First-principles data

Formula	System	Functional	a_iso(¹⁴N) [MHz]	¹⁴N anisotropic hyperfine constant b (A∥ = a + 2b) [MHz]	CQ(¹⁴N) [MHz]	Voronoi spin population of the atom [electrons]
wurtzite AlN	H–Ti complex (H_i–Ti_Al), charge -1, spin 1/2, about Cs symmetry, nucleus: N with 3 Al at 1.85 to 1.86 Å and 1 Ti at 2.13 Å, 2.13 Å from the atom with the most spin	PBEsol on HSE06 geometries	-2.37	0.97	-0.49	0.029